Calculated properties

monoclinic hafnium(IV) oxide, Al dopant on a Hf site (Al_Hf), overall spin moment 2 μB when the defect charge is +1, 1 μB when it is 0
functional: DD-r2SCAN
remark: the same atoms are lower as another defect; such values missed their lab check
ħΩ (charge +1, +1/0 configuration coordinate): 28 meV
relaxation energy in charge state 0, from the equilibrium geometry of charge state +1: 1.30 eV
Huang–Rhys factor in charge state 0, starting from the geometry of charge state +1: 36
ħΩ (charge 0, +1/0 configuration coordinate): 31 meV
FWHM at 0 K of the luminescence from electron capture by a centre of charge +1: 0.54 eV

beta-trisilicon tetranitride, C at an interstitial site (C_i), total magnetization (μB): 1 for q = +3, 0 for q = +2, metastable minimum for q = +2
functional: r²SCAN
remark: such values missed their lab check
ħΩ (charge +3, +3/+2 configuration coordinate): 65 meV
relaxation energy in charge state +2, from the equilibrium geometry of charge state +3: 1.58 eV
Huang–Rhys factor in charge state +2, starting from the geometry of charge state +3: 19
ħΩ (charge +2, +3/+2 configuration coordinate): 77 meV
FWHM at 0 K of the luminescence from electron capture by a centre of charge +3: 0.74 eV

HfZrO4 in Pc, Mn on Hf's site, net spin 2 μB at charge +1 and 3 μB at charge 0
functional: r²SCAN
remark: the spin is unsure; may be a broken-symmetry spin state; such values missed their lab check
ħΩ (charge +1, +1/0 configuration coordinate): 25 meV
relaxation energy in charge state 0, from the equilibrium geometry of charge state +1: 0.95 eV
Huang–Rhys factor in charge state 0, starting from the geometry of charge state +1: 26
ħΩ (charge 0, +1/0 configuration coordinate): 29 meV
FWHM at 0 K of the luminescence from electron capture by a centre of charge +1: 0.49 eV

α-quartz silicon(IV) oxide, missing Si atom (v_Si), total magnetization (μB): 1 for q = -3, 0 for q = -4, metastable minimum for q = -4
functional: HISS
remark: an unsure charge correction; one vibration describes it poorly; such values missed their lab check
ħΩ (charge -3, -3/-4 configuration coordinate): 18 meV
Huang–Rhys factor in charge state -4, starting from the geometry of charge state -3: 54
ħΩ (charge -4, -3/-4 configuration coordinate): 36 meV
FWHM at 0 K of the luminescence from electron capture by a centre of charge -3: 0.51 eV